Simulation summary

crystal & symmetry & method & remark & mixing energy relative to CsKS and TlKS in the Pnma structure [meV/atom] \\
\hline
CsTl3K4S4 & Pm & hybrid DFT (HSE06) & doubtful: it includes the strain energy of another functional's geometry & 19.50 \\